BiSbTe3, ultrathin sheet, +2% equibiaxial in-plane strain
functional: HSE06@PBE
calculated band gap: 1.00 eV

α-Ge3N4, [0001] axis strained uniaxially by +1.2%
functional: HSE06@PBE
calculated band gap: 3.69 eV

GeS4Sb2 in I-4m2
functional: r2SCAN
calculated band gap: 0.00 eV

β-CSi
functional: GW (G0W0@LDA)
calculated band gap: 2.29 eV
experiment: band gap 2.3 eV (3C, indirect)